Simulation summary

When a sheet of HfSeTe [P3m1] (1 layer) is calculated with rev-vdW-DF2, the cleaving energy is 0.36 J m⁻².

We ran DFT (PBE) on SnSeS [Imma] and found that its theoretical density is 4.839 g/cm^3, its avg. NN distance r_NN is 2.656 Å, its a-axis lattice constant is 7.535 Å, its unit-cell edge length b is 7.788 Å, its c-axis lattice parameter is 10.75 Å and its avg. distance from S to its 3 NNs is 2.618 Å.

We ran DFT (PBEsol) on neutral Va(I) in cubic thallium iodide (32-atom simulation cell) (remark: doubtful) and found that its net spin magnetic moment per cell is 0.263 μ_B and its maximum atom-resolved spin moment is 0.005 μ_B.

We ran r2SCAN meta-GGA on Ti2GaAl [Pmmm] and found that its ΔE_f is -0.50 eV per atom.

When In3Ga2P2As3 [Imm2] is calculated with PBE+D3(BJ), the ΔE_f is -0.23 eV per atom.

When C(N) (site 1 of 3) in ordered Hf0.2Zr0.8N [C2/m] (1 of 15 replaced) is calculated with DFT (PBEsol), the D(E) averaged from about 0.4 eV below to about 0.4 eV above E_F is 0.312 states/eV per atom.

When HgMg3Zn2S4Se2 [Cm] is calculated with r²SCAN+D4 (remark: doubtful: it includes the strain energy of another functional's geometry), the enthalpy of mixing ΔH_mix from the Cm end members HgZn5S4Se2 and HgMg5S4Se2 is 12.87 meV/atom.

We ran r²SCAN+D3(BJ) on neutral O(i) in beta-yttrium disilicate (pure-element reservoirs, 33-atom supercell) (remark: doubtful: it includes the strain energy of another functional's geometry) and found that its defect formation enthalpy ΔH_f is 1.31 eV.